Computed values

DFT-LDA predicts that Au6AsPS6 (#146) has a hole mass (harmonic mean over directions) of 0.925 m_e.
DFT-LDA predicts that a (0001)-oriented Pt2Bi3Sb surface (#148) (film thickness 4.0 Å) (remark: doubtful) has a density of states within about 0.2 eV of the Fermi level of 0.331 states/eV per atom.
GGA-PBE gives Hf2GeSi3N8 (#8) (remark: doubtful) a hole mass (harmonic mean over directions) of 0.857 m_e.
WC gives a (11-20)-oriented titanium(II) sulfide surface (#187) (film thickness 11.3 Å) a density of states within about 0.2 eV of the Fermi level of 0.820 states/eV per atom.
MACE-MPA-0 (machine-learned potential) predicts that HfZr3O8 (#121) has a volume of 11.7 Å³ per atom.
r2SCAN+D3(BJ) predicts that B4N2AsP (#1) has a mean distance from As to its 4 nearest neighbours of 1.999 Å.
GGA-PBE predicts that an isolated sheet of Zr2S2SeTe has a work function of 4.97 eV.
PBE+D3(BJ) predicts that an isolated sheet of In3GaSe4 (#8) (2 monolayers) (remark: doubtful) has an ionization energy of 5.69 eV.